Simulation summary

At the HSE06+D3 level, a freestanding sheet of monoclinic BiSbS3 (C2/m) (2 layers) shows a cleavage energy of 0.19 J/m2.
According to r2SCAN+rVV10, a freestanding sheet of trigonal CrSCl (P3m1) (1 layer) has a cleavage energy of 0.27 J/m2.
At the HSE06+D3 level, a sheet of NaAlP2Se6 (C2) (1 layer) shows a cleavage energy of 0.19 J/m2.
At the r2SCAN+rVV10 level, a freestanding sheet of trigonal NiSe (P-3m1) (4 layers) shows a cleavage energy of 0.41 J/m2.
According to rVV10, a freestanding sheet of trigonal Li2TeCl6 (P-31m) (2 layers) has a cleavage energy of 0.24 J/m2.
According to PET-MAD-S 1.6+D3(BJ) (machine-learned potential), a freestanding sheet of orthorhombic As5P (Aem2) (1 layer) has a cleavage energy of 0.48 J/m2.
According to r2SCAN+D3(BJ), a freestanding sheet of monoclinic KOsOCl4 (C2/m) (2 layers) has a cleavage energy of 0.25 J/m2.
At the r2SCAN+D3(BJ) level, a freestanding sheet of rhombohedral Y2GeCl2 (R-3m) (3 layers) shows a cleavage energy of 0.22 J/m2.
At the rev-vdW-DF2 level, a sheet of Sb2STe2 (P2/m) (2 layers) (remark: doubtful: differences from other cells or methods may come from unequal k-meshes, smearings or other settings) shows a cleavage energy of 0.33 J/m2.
At the r2SCAN+rVV10 level, a freestanding sheet of hexagonal SnZnS2 (P63mc) (1 layer) shows a cleavage energy of 0.64 J/m2.
According to r2SCAN+D3(BJ), a sheet of TaSe2 (P-6m2) (2 layers) has a cleavage energy of 0.47 J/m2.
According to rVV10, a freestanding sheet of monoclinic ThBrCl (P21/m) (2 layers) has a cleavage energy of 0.32 J/m2.
At the rVV10 level, a sheet of ZrSn4S2Se8 (Cm) (1 layer) shows a cleavage energy of 0.37 J/m2.
According to MACE-MPA-0+D3(BJ) (machine-learned potential), a freestanding sheet of rhombohedral SrI2 (R-3m) (1 layer) has a cleavage energy of 0.18 J/m2.
According to r2SCAN+D3(BJ), a sheet of CaOBr (C2/m) (3 layers) has a cleavage energy of 0.22 J/m2.
According to PBEsol+D3(BJ), a freestanding sheet of rhombohedral As2SSe2 (R-3m) (1 layer) has a cleavage energy of 0.72 J/m2.
At the rVV10 level, a freestanding sheet of trigonal NiRe2O8 (P-3m1) (1 layer) shows a cleavage energy of 0.46 J/m2.
According to r2SCAN+D3(BJ), a freestanding sheet of monoclinic MoReS4 (Pm) (2 layers) has a cleavage energy of 0.47 J/m2.
According to rev-vdW-DF2, a sheet of CdCl2 (R-3m) (3 layers) has a cleavage energy of 0.20 J/m2.
At the r2SCAN+D3(BJ) level, a freestanding sheet of orthorhombic CaO4Cl2 (Ccce) (1 layer) shows a cleavage energy of 0.32 J/m2.
According to rVV10, a sheet of TiSn2S2Se4 (C2/m) (2 layers) has a cleavage energy of 0.39 J/m2.
At the r2SCAN+D3(BJ)-ATM level, a freestanding sheet of monoclinic NbWMoSe6 (Cm) (2 layers) shows a cleavage energy of 0.38 J/m2.
At the PET-OMat-S+D3(BJ) (machine-learned potential) level, a sheet of BaSeS (Cmcm) (3 layers) shows a cleavage energy of 0.50 J/m2.
At the rev-vdW-DF2 level, a freestanding sheet of monoclinic Sn2S3Se (C2/m) (2 layers) shows a cleavage energy of 0.29 J/m2.
According to r2SCAN+D3(BJ), a freestanding sheet of monoclinic Zr2SSe2Te (Cm) (1 layer) has a cleavage energy of 0.33 J/m2.
At the HSE06+D3 level, a freestanding sheet of rhombohedral YHBrI (R3m) (2 layers) shows a cleavage energy of 0.17 J/m2.
At the r2SCAN+rVV10 level, a freestanding sheet of rhombohedral InSbGeTe4 (R3m) (2 layers) shows a cleavage energy of 0.35 J/m2.
At the r2SCAN+rVV10 level, a sheet of SbS2 (C2/m) (2 layers) shows a cleavage energy of 0.40 J/m2.
At the r2SCAN+rVV10 level, a sheet of Cu2Te (Cmcm) (2 layers) shows a cleavage energy of 0.67 J/m2.
According to rev-vdW-DF2, a freestanding sheet of rhombohedral Sn2PtS6 (R-3) (2 layers) has a cleavage energy of 0.30 J/m2.
According to r2SCAN+D3(BJ), a sheet of HfTiS4 (C2/m) (2 layers) has a cleavage energy of 0.39 J/m2.
According to rVV10, a freestanding sheet of monoclinic HfSn3S4Se4 (Cm) (2 layers) has a cleavage energy of 0.37 J/m2.